Calculated properties

According to TM, monoclinic Ca1 Mg1 O4 in P2_1/c, #14 (67% unlike-species pairs, P-1 ordering) has a total-energy difference E − E(ordered P21/c) of 0 meV/atom.
At the PBEsol level, orthorhombic Ge1 Se2 Sn1 in Pmn2_1, #31 (remark: doubtful: it includes the strain energy of another functional's geometry) shows a total-energy difference E − E(ordered P21/c) of 1.268 meV/atom.
At the PET-OMat-S (machine-learned potential) level, orthorhombic Hf2 Ir1 Pd1 Si2 in Pmn2_1, #31 shows a total-energy difference E − E(ordered P21/c) of 6.087 meV/atom.